Simulation summary

r2SCAN+rVV10 gives the reaction N-H* + HfCp(NMe2)3 → N-Hf(C5H5)(NMe2)2* + HNMe2 (HfCp(NMe2)3 = (cyclopentadienyl)tris(dimethylamido)hafnium) on Si(100)-(2×1), with one NH2 and one H on each dimer, and every NH2 on the same side of the row (1.18 nm² cell) a length of the new Hf-N bond in the product of 2.09 angstrom.